DFT results

crystal  space group  system  functional  remark  result  expt.
Cu3Au-type MnNi3  -  substitutional Lu on the Mn site, 1 out of 8  r²SCAN  -  average DOS within approximately ±0.4 eV of the Fermi level 0.618 states/eV per atom; spin polarisation of the electronic states near the Fermi level -31.21 %; total spin magnetic moment of the cell 39.02 μ_B; largest atomic spin magnetic moment 3.630 μ_B  -
Ca3Cu2O4Br2  I4/mmm  sheet, 1 layer  MGGAC  -  average DOS within approximately ±0.2 eV of the Fermi level 0.141 states/eV per atom  -
BCa2FN2  Pnma, orthorhombic  substitutional Si on the B site, 1 out of 8  r2SCAN+rVV10  -  substitution energy E_sub 3.14 eV  -
Hg2Se4TeZn3  Cm, monoclinic  substitutional Al on the Hg site (site 2 of 2), 1 out of 6  MACE-MPA-0 (machine-learned potential)  -  substitution energy E_sub -1.18 eV  -
wurtzite ZnSe  P63mc  Sn substituting for Se, 1 in 18  DD-PBE0  doubtful: the run may have ended in a false, metastable or unconverged electronic or spin state  computed largest energy gap near the Fermi level 0.609 eV; computed highest occupied to lowest unoccupied eigenvalue gap 0.000 eV; total spin magnetic moment of the cell 0.500 μ_B; largest atomic spin magnetic moment 0.138 μ_B  undoped ZnSe (wurtzite, P63mc): band gap 2.8 eV (300 K, direct)
Al5N4As  Cm  -  HISS  -  average DOS within approximately ±0.4 eV of the Fermi level 0.044 states/eV per atom  -
Al3MgSr  I-4m2, tetragonal  neutral Sr vacancy, 45-atom supercell  PBEsol  -  average DOS within approximately ±0.4 eV of the Fermi level 0.325 states/eV per atom  -
Ba2Ga2SrZn2  R-3m, rhombohedral  -  r²SCAN  -  computed band gap 0.00 eV  -
Ni4RhSc  F-43m, cubic  neutral Sc on the Rh site, 24-atom cell, chemical potentials of the pure elements  r²SCAN  -  energy of formation -1.51 eV  -
Al10Nb3Ti3  Cmmm, orthorhombic  substitutional Ta on the Nb site (next to 12 Al), 1 out of 6  SOGGA  -  average DOS within approximately ±0.4 eV of the Fermi level 0.555 states/eV per atom  -
InLa3Sn3  P-1, triclinic  neutral La vacancy (8-fold site), 28-atom cell, chemical potentials of the pure elements  r²SCAN  -  energy of formation 2.90 eV  -
AlInPSb(010) slab  Cc, monoclinic  slab thickness = 12.7 Å  PBEsol  -  computed band gap 0.89 eV  -